Computed values

Task: estimate the r2SCAN+rVV10//rev-vdW-DF2 result for CH2CHCCH on Ru(10-15) (remark: the same calculation in rev-vdW-DF2 missed its lab check).
Answer: adsorption energy E_ads (negative = bound) -4.60 eV and E_form using CH4 gas and H2 gas as references 3.03 eV

Task: estimate the rev-vdW-DF2//r2SCAN+rVV10 result for CH4 adsorbed on OH-terminated amorphous SiO2 (4.1 OH nm⁻²) (adsorbed without dissociation, 0.69/nm²) (remark: the same calculation in r2SCAN+rVV10 missed its lab check; one small patch, and a learned potential made the glass; the surface is metastable, as it has a lower form).
Answer: adsorption energy (negative if bound) -0.20 eV